crystal  space group  case  method  remark  E_f [eV]
triclinic O7 Sr2 V2  P1̄, no. 2  neutral v_O (site 1 of 7), 44-atom supercell, referenced to the pure elements  DFT (PBEsol)  -  4.48
monoclinic C1 Ge2 Si3  Cm, no. 8  neutral V_C, 36-atom supercell, referenced to the pure elements  hybrid DFT (HSE06)  doubtful: it includes the strain energy of another functional's geometry  1.25
tetragonal Al3 Fe2 Pt1  P4/mmm, no. 123  neutral V_Al (14-fold site), 24-atom supercell, referenced to the pure elements  DFT-LDA  doubtful: it includes the strain energy of another functional's geometry  4.26
orthorhombic ordered Sn₀.₂₅Ge₀.₇₅  Cmcm, no. 63  neutral V_Sn, Ge-rich environment, 32 atoms per supercell  hybrid DFT (HSE06)  doubtful: it includes the strain energy of another functional's geometry  3.09
tetragonal As4 Pd3 Sr2 Ti1  P4̄m2, no. 115  neutral Ti_Pd (5-fold site), 40-atom supercell, referenced to the pure elements  DFT (r2SCAN)  -  0.74
monoclinic Ag2 Ca4 Sr1  P2₁/m, no. 11  neutral V_Sr, 28-atom supercell, referenced to the pure elements  DFT (PBEsol)  -  1.42
trigonal Mg1 S7 Se1 Zn7  P3m1, no. 156  neutral V_Zn (site 2 of 7), 48-atom supercell, referenced to the pure elements  MS0  doubtful: it includes the strain energy of another functional's geometry  4.16
monoclinic Ge7 S3 Se4  Cm, no. 8  neutral Se_S (site 1 of 3), 42-atom supercell, referenced to the pure elements  DFT (r2SCAN)  doubtful: it includes the strain energy of another functional's geometry  0.09